{"compound": "SrMg4La5 intermetallic", "space_group": "P4/mmm, #123", "system": "neutral magnesium-site vacancy (V_Mg) (site 1 of 2), 40-atom host supercell, chemical potentials taken from the elemental phases", "method": "DFT-HSE06", "remark": "doubtful: it includes the strain energy of another functional's geometry", "formation energy [eV]": 1.53}
{"compound": "Ba4Pd4LiAg3Zn4", "space_group": "R3m, #160", "method": "DFT-HSE06", "electronic density of states near the Fermi level (within about 0.4 eV) [states/eV per atom]": 0.369, "mixing energy relative to BaPdAgZn and BaPdLiZn in the R3m structure [meV atom⁻¹]": -6.757}
{"compound": "Ni3Sn2", "space_group": "R-3m", "method": "DFT (LDA)", "electronic density of states near the Fermi level (within about 0.2 eV) [states/eV per atom]": 0.590}
{"compound": "Li2GeZrSe4", "space_group": "P2/m", "method": "BEEF-vdW", "remark": "doubtful: it includes the strain energy of another functional's geometry", "formation enthalpy [eV atom⁻¹]": -1.03}
{"compound": "CoPtNi3 intermetallic", "space_group": "I4mm, #107", "system": "(110) surface, film thickness 7.3 Å", "method": "DFT-PBEsol", "workfunction [eV]": 5.14}
{"compound": "MoSeTe", "space_group": "Pnnm, #58", "system": "2D sheet, layer count 3", "method": "HSE06+D3", "mean nearest-neighbour (NN) spacing [Å]": 2.570, "geometric thickness (center to center of the outermost atoms) [Å]": 17.53, "mean spacing of neighbouring layers [Å]": 6.900}
{"compound": "(110)-oriented Fr5HF4 surface", "space_group": "I4/m, #87", "system": "film thickness 13.7 Å", "method": "DFT-r2SCAN", "electron affinity [eV]": 0.42}
{"compound": "cesium rubidium copper arsenide (CsRb3Cu2As2)", "space_group": "Pm, #6", "system": "tin-on-arsenic substitution (Sn_As) (9-fold site), with 25% tin", "method": "DFT-PBEsol", "remark": "doubtful", "computed width of the largest electronic gap close to E_F [eV]": 0.717}
{"compound": "Sr6Y3CdAg5 intermetallic", "space_group": "Cmmm, #65", "system": "closely spaced impurity pair", "method": "HSE12s", "remark": "doubtful: it includes the strain energy of another functional's geometry", "pair interaction energy E_int (negative values indicate attraction) [eV]": -0.011}
{"compound": "Pd2CuAl3 intermetallic", "space_group": "P-3m1, #164", "system": "neutral palladium on the copper site (Pd_Cu), 36-site supercell", "method": "DFT-r2SCAN", "electronic density of states near the Fermi level (within about 0.4 eV) [states/eV per atom]": 0.227}
{"compound": "sodium beryllium phosphide (NaBeP)", "space_group": "P6_3/mmc, #194", "system": "(11-20) surface, film thickness 7.3 Å", "method": "DFT-HSE06", "electron affinity [eV]": 2.57}
{"compound": "tetragonal Na3SbS4", "space_group": "P-421c", "method": "DFT (LDA)", "remark": "doubtful: it includes the strain energy of another functional's geometry", "formation enthalpy [eV atom⁻¹]": -0.82}
{"compound": "Mo2SSeTe2", "space_group": "C2/m, #12", "system": "2D sheet, 1-layer", "method": "mBEEF", "remark": "doubtful: it includes the strain energy of another functional's geometry", "formation enthalpy [eV atom⁻¹]": -0.48}
{"compound": "BaSr2Ca4", "space_group": "P3m1", "method": "PET-MAD-S 1.6 (machine-learned potential)", "lowest optical phonon frequency at Γ (imaginary shown as negative) [cm^-1]": 22.23}
{"compound": "Ga2AlPSb2", "space_group": "Cm, #8", "system": "germanium-on-antimony substitution (Ge_Sb), substitution level 1/10", "method": "DFT-r2SCAN", "a-axis lattice constant [Å]": 7.200, "unit-cell edge length b [Å]": 12.49, "unit-cell edge length c [Å]": 4.136, "average distance from the impurity site to the 4 nearest atoms [Å]": 2.452, "per-atom volume change ΔV/V_0 [%]": -1.555}
{"compound": "cadmium strontium oxide (CdSr4O5)", "space_group": "C2/m, #12", "method": "DFT-PBEsol", "atomic volume [A^3/atom]": 16.1}
{"compound": "cadmium mercury zinc telluride (CdHgZn3Te5)", "space_group": "Cm, #8", "method": "DFT-PBEsol", "lowest optical phonon frequency at Γ (imaginary shown as negative) [cm^-1]": 26.33}
{"compound": "Nb2IrSi2", "space_group": "P4/mbm", "method": "DFT (LDA)", "electronic density of states near the Fermi level (within about 0.2 eV) [states/eV per atom]": 0.843}
{"compound": "(001)-oriented Ti6CN2 surface", "space_group": "P4_2/mnm, #136", "system": "film thickness 4.6 Å", "method": "DFT-PBEsol", "workfunction [eV]": 3.35}
{"compound": "Pd3PtIn4 intermetallic", "space_group": "Im-3m, #229", "method": "DFT-r2SCAN", "density [g/cm^3]": 11.56, "mean nearest-neighbour (NN) spacing [Å]": 2.832, "a-axis lattice constant [Å]": 6.541, "average nearest-neighbor distance around Pd (CN = 8) [Å]": 2.832, "average nearest-neighbor distance around Pt (CN = 8) [Å]": 2.832}
{"compound": "lithium calcium gallium fluoride (LiCaGaF6)", "space_group": "P312, #149", "system": "neutral oxygen in an interstitial position (O_i), 27-site supercell", "method": "DFT-HSE06", "computed width of the largest electronic gap close to E_F [eV]": 7.139, "computed E_gap (HOMO-LUMO) [eV]": 7.139}
{"compound": "double perovskite Sr2CoNbO6", "space_group": "Fm-3m, #225", "method": "HSE12", "computed width of the largest electronic gap close to E_F [eV]": 4.245, "computed E_gap (HOMO-LUMO) [eV]": 4.245}
{"compound": "(110)-oriented half-Heusler LiGaSi surface", "system": "film thickness 16.4 Å", "method": "DFT (LDA)", "surface formation energy [J m-2]": 1.10}
{"compound": "zirconium iridium silicide (ZrIrSi)", "system": "(100) slab, thickness: approx. 13 Å", "method": "optB88-vdW", "electronic density of states near the Fermi level (within about 0.2 eV) [states/eV per atom]": 0.668}
{"compound": "Ca2MnSbO6", "space_group": "C2/m", "system": "Ge substituting for Sb, 1 in 4", "method": "DFT-HSE06", "remark": "not the ground state", "computed width of the largest electronic gap close to E_F [eV]": 0.772, "computed E_gap (HOMO-LUMO) [eV]": 0.000, "cell spin magnetic moment [μ_B]": 15, "maximum spin magnetic moment on a single atom [μ_B]": 3.672}
{"compound": "Ta5NbW3Ru3 intermetallic", "space_group": "Pm, #6", "system": "neutral tantalum on the ruthenium site (Ta_Ru) (site 3 of 3), 24-site supercell", "method": "DFT-PBEsol", "electronic density of states near the Fermi level (within about 0.4 eV) [states/eV per atom]": 0.486}
{"compound": "MoSe3", "space_group": "Cmcm", "method": "BEEF-vdW", "electronic density of states near the Fermi level (within about 0.4 eV) [states/eV per atom]": 0.595}
{"compound": "vanadium nickel silicide (VNi6Si)", "space_group": "P4/mmm, #123", "system": "neutral nickel on the silicon site (Ni_Si), 32-site supercell", "method": "DFT-PBEsol", "electronic density of states near the Fermi level (within about 0.4 eV) [states/eV per atom]": 0.894, "spin polarisation near the Fermi level [%]": -3.57, "cell spin magnetic moment [μ_B]": 0.431, "maximum spin magnetic moment on a single atom [μ_B]": 0.244}
{"compound": "Mg3RhAg2 intermetallic", "space_group": "P-3m1, #164", "system": "(10-10) surface, film thickness 11.8 Å", "method": "DFT-r2SCAN", "surface formation energy [J m-2]": 1.30}
{"compound": "niobium carbide (Nb10C7)", "space_group": "C2/m, #12", "system": "(110) surface, film thickness 9.7 Å", "method": "DFT-r2SCAN", "remark": "doubtful: it includes the strain energy of another functional's geometry", "surface formation energy [J m-2]": 3.62}
{"compound": "ScAu8Ga2 intermetallic", "space_group": "P-1, #2", "system": "(100) surface, film thickness 9.9 Å", "method": "v2-sregTM", "workfunction [eV]": 4.76}
{"compound": "Y3LuS3O4", "space_group": "Amm2, #38", "method": "MACE-MPA-0 (machine-learned potential)", "S-wave velocity of the polycrystalline material [km s⁻¹]": 2.916, "Debye temperature derived from elastic moduli [K]": 375.9}